Computed values

- amorphous SiO2 with 4.1 OH per nm², (1,3-cyclohexadiene)(p-cymene)ruthenium adsorbed on a full inhibitor layer of bis(dimethylamino)dimethylsilane (bound by SiMe2(NMe2)2 + H* → SiC4H12N* + C2H7N; 2.1 per nm²), 1.45 nm² cell, gas at 10 Pa: transition-state theory on r2SCAN+rVV10 (remark: not checked against measurements; one patch of a glass that a learned potential made; the slab has a lower form; with estimated vibrations) log10 of the equilibrium fractional coverage by the intact molecule at 250 °C, ignoring reactions -7.9
- amorphous Al2O3 with 7.2 OH per nm², isopropoxodimethylaluminium adsorbed on a full inhibitor layer of (dimethylamino)trimethylsilane (bound by SiMe3(NMe2) + H* → SiC3H9* + C2H7N; 2.7 per nm²), less one molecule per cell,, 1.11 nm² cell, gas at 10 Pa: transition-state theory on optB88-vdW//r2SCAN+rVV10 (remark: not checked against measurements; one patch of a glass that a learned potential made; the slab has a lower form; with estimated vibrations) log10 of the equilibrium fractional coverage by the intact molecule at 250 °C, ignoring reactions 0.0
- amorphous Si3N4 with 4.3 NH2 and 4.3 NH per 100 Å² of surface, trimethoxy(phenyl)silane adsorbed, in-plane cell area 1.16 nm², pressure of the gas 10 Pa: transition-state theory on HSE06-D3(BJ)//r2SCAN+rVV10 (remark: not checked against measurements; one patch of a glass that a learned potential made; the reference surface relaxed to a lower form; the slab has a lower form) log10 of the equilibrium fractional coverage by the intact molecule at 250 °C, ignoring reactions -4.7
- bare Mo(110), aniline adsorbed, 1.12 nm² cell, gas at 10 Pa: transition-state theory on rev-vdW-DF2//r2SCAN+rVV10 (remark: this method missed its lab check on desorption) log10 of the equilibrium fractional coverage by the intact molecule at 250 °C, ignoring reactions 0.0
- amorphous HfO2 with 6.7 OH per nm², HfI4 adsorbed on a full inhibitor layer of trimethoxy(propyl)silane (bound by Si(nPr)(OMe)3 + H* → SiC5H13O2* + CH4O; 2.5 per nm²), less one molecule per cell,, 1.19 nm² cell, gas at 10 Pa: transition-state theory on ωB97M-V//r2SCAN+rVV10 (remark: not checked against measurements; one patch of a glass that a learned potential made; with estimated vibrations) log10 of the equilibrium fractional coverage by the intact molecule at 250 °C, ignoring reactions 0.0
- pristine W(110), Mo(CO)6 adsorbed on a full inhibitor layer of 1,2,4-triazole (bound by triazole → C2H3N3*; 2.7 per nm²), less one molecule per cell,, in-plane cell area 1.48 nm², pressure of the gas 10 Pa: transition-state theory on rev-vdW-DF2//r2SCAN+rVV10 (remark: not checked against measurements; with estimated vibrations) log10 of the equilibrium fractional coverage by the intact molecule at 250 °C, ignoring reactions 0.0
- amorphous Ta2O5 film surface with an areal OH density of 4.7/nm², tricarbonyl(trimethylenemethane)ruthenium adsorbed on a full inhibitor layer of ethanol (bound by EtOH + OH* → C2H5O* + H2O; 4.7 per nm²), less one molecule per cell,, in-plane cell area 1.27 nm², pressure of the gas 10 Pa: transition-state theory on ωB97M-V//r2SCAN+rVV10 (remark: not checked against measurements; one patch of a glass that a learned potential made; the slab has a lower form; with estimated vibrations) log10 of the equilibrium fractional coverage by the intact molecule at 250 °C, ignoring reactions -7.6
- pristine Ru(0001), dicarbonyl(cyclopentadienyl)cobalt adsorbed on a full inhibitor layer of acetylacetone (enol) (bound by Hacac → C5H7O2* + ½ H2; 2.5 per nm²), in-plane cell area 1.57 nm², pressure of the gas 10 Pa: transition-state theory on optB88-vdW//r2SCAN+rVV10 (remark: not checked against measurements; it binds more strongly between the inhibitors; rates may be too high at low temperature; with estimated vibrations) log10 of the equilibrium fractional coverage by the intact molecule at 250 °C, ignoring reactions -6.0
- pristine Cu(111), bis(ethylcyclopentadienyl)ruthenium adsorbed on a full inhibitor layer of pyrrole (bound by pyrrole → C4H4N* + ½ H2; 4.0 per nm²), less one molecule per cell,, in-plane cell area 1.48 nm², pressure of the gas 10 Pa: transition-state theory on optB88-vdW//r2SCAN+rVV10 (remark: not checked against measurements; with estimated vibrations) log10 of the equilibrium fractional coverage by the intact molecule at 250 °C, ignoring reactions -3.2
- Si0.5Ge0.5(100)-p(2×2) (bare surface, buckled dimers), BCl3 adsorbed, in-plane cell area 1.22 nm², pressure of the gas 10 Pa: transition-state theory on optB88-vdW//r2SCAN+rVV10 (remark: not checked against measurements; one random arrangement of the alloy) log10 of the equilibrium fractional coverage by the intact molecule at 250 °C, ignoring reactions -7.3
- TiN (100), bare, MoCl5 adsorbed on a full inhibitor layer of butyltrihydroxysilane (bound by Si(nBu)(OH)3 → SiC4H11O3* + ½ H2; 5.6 per nm²), in-plane cell area 1.78 nm², pressure of the gas 10 Pa: transition-state theory on r2SCAN+rVV10 (remark: not checked against measurements; the adsorbed precursor is ionized, so this holds only at about one per cell; with estimated vibrations) log10 of the equilibrium fractional coverage by the intact molecule at 400 °C, ignoring reactions -6.7
- hydroxylated monoclinic ZrO2(-111), with 4.5 bridging OH per nm², butanethiol adsorbed, 1.33 nm² cell, gas at 10 Pa: transition-state theory on rev-vdW-DF2//r2SCAN+rVV10 (remark: not checked against measurements; includes a rearrangement of the surface) log10 of the equilibrium fractional coverage by the intact molecule at 250 °C, ignoring reactions -4.5